CdAlSbTe (R3m), free carriers (electrons) | HSE06+SOC | Seebeck coefficient at 300 K (doping 1e+18 per cm³): -209 μV/K | Seebeck coefficient at 300 K (doping 1e+19 per cm³): -74 μV/K | Seebeck coefficient at 300 K (doping 1e+20 per cm³): -86 μV/K
Zn3Te2Se (Cc), electrons | HSE06+SOC | Seebeck coefficient at 300 K (doping 1e+18 per cm³): -230 μV/K | Seebeck coefficient at 300 K (doping 1e+19 per cm³): -80 μV/K | Seebeck coefficient at 300 K (doping 1e+20 per cm³): -22 μV/K
NaCl-type lutetium monobismuthide, free carriers (electrons) | HSE06+SOC | Seebeck coefficient at 300 K (doping 1e+18 per cm³): -7 μV/K | Seebeck coefficient at 300 K (doping 1e+19 per cm³): -7 μV/K | Seebeck coefficient at 300 K (doping 1e+20 per cm³): -7 μV/K | Seebeck coefficient at 300 K (doping 1e+21 per cm³): -8 μV/K
Dy(OH)2Cl (P21/m), holes | r²SCAN+SOC | Seebeck coefficient at 300 K (doping 1e+18 per cm³): 579 μV/K | Seebeck coefficient at 300 K (doping 1e+19 per cm³): 383 μV/K | Seebeck coefficient at 300 K (doping 1e+20 per cm³): 200 μV/K | Seebeck coefficient at 300 K (doping 1e+21 per cm³): 81 μV/K